First-principles data

Sr3AgSn3 in C2/m, #12 was studied in DFT-r2SCAN, where its net spin moment equals 0.00 μB/atom.
Within DFT-r2SCAN, Ti2Nb2C3N in R-3m, #166 is found to have a net spin moment of 0.00 μB/atom.
Ca2Cu4GaSi3 in P4mm, #99 was studied in DFT-r2SCAN, where its net spin moment equals 0.00 μB/atom.
Within DFT-r2SCAN, Y4AsSe3 in I4/mmm, #139 is found to have a net spin moment of 0.00 μB/atom.
Sr3Ga2O6 in P2_1, #4 was studied in DFT-r2SCAN, where its net spin moment equals 0.00 μB/atom.
K6PdGe2 in R-3m, #166 was studied in DFT-r2SCAN, where its net spin moment equals 0.00 μB/atom.
Ti16CoC8As7 in Amm2 was studied in DFT-r2SCAN (remark: the magnetic order is undecided), where its net spin moment equals 0.03 μB/atom.
Within vdW-DF3-opt2, Ta2Te in P4/nmm is found to have a net spin moment of 0.00 μB/atom.
Ba2ZnO3 in Pnma, #62 was studied in DFT-r2SCAN, where its net spin moment equals 0.00 μB/atom.
ZrAsSe in Immm, #71 was studied in DFT-r2SCAN, where its net spin moment equals 0.00 μB/atom.
Within r2SCAN+rVV10, Tl6SnBr8 in R-3, #148 is found to have a net spin moment of 0.00 μB/atom.
Within r2SCAN+rVV10, Cr3TiTe8 in R-3m, #166 is found to have a net spin moment of 0.64 μB/atom.
Within r2SCAN+rVV10, orthorhombic SiP2 in Pbam is found to have a net spin moment of 0.00 μB/atom.
Ni15CuSi24 in P3m1, #156 was studied in DFT-r2SCAN, where its net spin moment equals 0.00 μB/atom.
κ-Al2O3 was studied in DFT-r2SCAN, where its net spin moment equals 0.00 μB/atom.
Within DFT-r2SCAN, H10B2N2 in Pc, #7 is found to have a net spin moment of 0.00 μB/atom.
Cs16LiCu15Se16 in C2/m, #12 was studied in HSEsol, where its net spin moment equals 0.00 μB/atom.
Within DFT-r2SCAN, CaMgSi in Pnma, #62 is found to have a net spin moment of 0.00 μB/atom.
Within DFT-PBEsol, Zr3Te in I-4, #82 is found to have a net spin moment of 0.00 μB/atom.
ZrZn in Pm-3m, #221 was studied in DFT-r2SCAN, where its net spin moment equals 0.00 μB/atom.
BaAu3Bi3 in P6_3/m, #176 was studied in DFT-r2SCAN, where its net spin moment equals 0.00 μB/atom.
Within DFT-HSE06, ZnSiO3 in Cmme, #67 is found to have a net spin moment of 0.00 μB/atom.
Within r2SCANh, InSbTe3 in P2_1/m, #11 is found to have a net spin moment of 0.00 μB/atom.
Within DFT-r2SCAN, MnRu4Ga3 in Im-3m, #229 is found to have a net spin moment of 0.35 μB/atom.